Computed values

compound & case & theory & remark & result \\
\hline
a-InGaZnO4 at a low density of 4.75 g/cm³ & O atom (neighbours Ga at 1.86 Å (which has 4 O), Zn at 1.99 Å (4 O), In at 2.34 Å (6 O), In at 2.44 Å (5 O); 2.9 Å from the defect) at an O vacancy holding one H (charge -1; as H on metal; the missing O was bonded to 2 In and 1 Zn; nearest metals Zn at 1.8 Å, In at 2.3 Å, In at 2.3 Å, Ga at 3.2 Å and Ga at 3.7 Å) & r2SCAN meta-GGA & such values missed their lab check; a learned potential made the glass; metals trap two of the electrons, and in HSE06 such forms are almost never as stable as charge +1 & ¹⁷O C_Q -3.64 MHz; quadrupolar asymmetry parameter η_Q 0.50 \\
amorphous In-Ga-Zn-O (In:Ga:Zn = 4:2:3) & O atom (bonded to 4 Zn; 3.81 Å from the defect) at an O vacancy (charge +2; the missing O was bonded to 1 In, 1 Ga and 2 Zn; nearest metals Zn at 2.3 Å, Zn at 2.3 Å, Ga at 2.9 Å, Ga at 3.2 Å and In at 3.7 Å) & LAK on r2SCAN geometries & such values missed their lab check; a learned potential made the glass; includes a lasting rearrangement of the glass & ¹⁷O C_Q 1.36 MHz \\
amorphous In-Ga-Zn-O (In:Ga:Zn = 3:1:2) & O atom (bonded to 3 In and 1 Ga at 1.89 to 2.37 Å), undefected host, quenched structure no. 7 & HSE06 on r2SCAN geometries & such values missed their lab check; a learned potential made the glass & ¹⁷O C_Q 4.83 MHz \\
amorphous In-Ga-Zn-O (In:Ga:Zn = 5:1:3) & O atom (bonded to 3 In and 1 Zn; 3.43 Å from the defect) at an O vacancy (charge 0; the missing O was bonded to 3 In; nearest metals In at 2.0 Å, Zn at 2.2 Å, In at 2.4 Å, In at 2.5 Å and In at 2.9 Å) & LAK on r2SCAN geometries & such values missed their lab check; a learned potential made the glass; the structure isn't a minimum in HSE06; it may ionize in a larger cell & ¹⁷O C_Q 1.19 MHz \\
amorphous In-Ga-Zn-O (In:Ga:Zn = 2:1:1) & O atom (bonded to 2 In and 2 Ga at 1.99 to 2.21 Å), undefected host, quenched structure no. 4 & r2SCAN meta-GGA & such values missed their lab check; a learned potential made the glass & ¹⁷O C_Q -1.39 MHz; quadrupolar asymmetry parameter η_Q 0.88 \\
amorphous In-Ga-Zn-O (In:Ga:Zn = 1:1:2) & O atom (bonded to 1 In, 1 Ga and 1 Zn; 3.56 Å from the defect) at an O vacancy holding one H (charge -1; as H on metal; the missing O was bonded to 2 Ga and 1 Zn; nearest metals In at 1.8 Å, Zn at 2.1 Å, Ga at 2.7 Å, In at 3.0 Å and Ga at 3.1 Å) & r2SCAN meta-GGA & such values missed their lab check; a learned potential made the glass; it may ionize in a larger cell; metals trap two of the electrons, and in HSE06 such forms are almost never as stable as charge +1 & ¹⁷O C_Q 4.81 MHz; quadrupolar asymmetry parameter η_Q 0.46 \\
amorphous In-Ga-Zn-O (In:Ga:Zn = 1:3:2) & O atom (bonded to 2 Ga and 1 Zn at 1.82 to 1.92 Å), undefected host, quenched structure no. 3 & LAK on r2SCAN geometries & such values missed their lab check; a learned potential made the glass & ¹⁷O C_Q 4.41 MHz \\
amorphous In-Ga-Zn-O (In:Ga:Zn = 2:3:1) & O atom (bonded to 1 In and 2 Ga; 3.56 Å from the defect) at an O vacancy holding one H (charge -1; as H on metal; the missing O was bonded to 1 In and 2 Ga; nearest metals Ga at 2.0 Å, In at 2.1 Å, Ga at 2.2 Å, Ga at 2.6 Å and Ga at 3.4 Å) & LAK on r2SCAN geometries & such values missed their lab check; a learned potential made the glass; it may ionize in a larger cell; metals trap two of the electrons, and in HSE06 such forms are almost never as stable as charge +1 & ¹⁷O C_Q 3.07 MHz \\
amorphous In-Ga-Zn-O (In:Ga:Zn = 3:1:1) & O atom (bonded to 4 In at 2.15 to 2.23 Å), undefected host, quenched structure no. 4 & r2SCAN with semicore states & such values missed their lab check; a learned potential made the glass & ¹⁷O C_Q 1.97 MHz \\
amorphous form of In2O3 & O atom (bonded to 4 In at 2.09 to 2.16 Å), undefected host, quenched structure no. 4 & LAK on r2SCAN geometries & such values missed their lab check; a learned potential made the glass & ¹⁷O C_Q 1.48 MHz \\
amorphous In-Ga-Zn oxide (In:Ga:Zn = 5:1:6) & O atom (bonded to 2 In and 2 Zn at 1.99 to 2.22 Å), defect-free, quenched sample 4 & r2SCAN meta-GGA & such values missed their lab check; a learned potential made the glass & ¹⁷O C_Q 1.41 MHz; quadrupolar asymmetry parameter η_Q 0.72 \\
amorphous indium zinc oxide with an atomic In:Zn ratio of 1:1 & O atom (bonded to 2 In and 2 Zn; 2.33 Å from the defect) at interstitial H (charge +1; as a hydroxyl; nearest metals Zn at 2.5 Å, In at 2.6 Å, In at 2.6 Å, Zn at 2.6 Å and Zn at 2.9 Å) & HSE06 on r2SCAN geometries & such values missed their lab check; a learned potential made the glass; includes a lasting rearrangement of the glass & ¹⁷O C_Q 2.88 MHz \\